First-principles data

The reaction O-Si(nPr)Cl2* + H2O → O-Si(nPr)Cl(OH)* + HCl (co-reactant's ligand exchange; following O-H* + Si(nPr)Cl3 → O-Si(nPr)Cl2* + HCl; the grafted Si is bonded to one O of the surface) on amorphous SiO2 with 4.1 OH per nm² (1.45 nm² cell) was studied in r2SCAN+rVV10 (remark: this method missed its lab check on barriers; a lower path may exist; one patch of a glass that a learned potential made), where its activation barrier from the adsorbed state equals 0.81 eV, its apparent barrier referenced to separated reactants equals 0.22 eV and its backward barrier from the adsorbed products equals 0.68 eV.

The reaction N-H* + Hf(NEtMe)4 → N-Hf(NEtMe)3* + HNEtMe (first ligand exchange) on Si(100)-2×1 covered by NH<sub>2</sub> and H (one each per dimer), same-side NH<sub>2</sub> arrangement along the dimer row (in-plane supercell area 1.18 nm²) was studied in RPBE//r2SCAN+rVV10 (remark: r2SCAN+rVV10 missed its lab check on barriers; crowded by its periodic images), where its activation barrier from the adsorbed state equals 0.75 eV, its apparent barrier referenced to separated reactants equals 1.57 eV and its backward barrier from the adsorbed products equals 0.41 eV.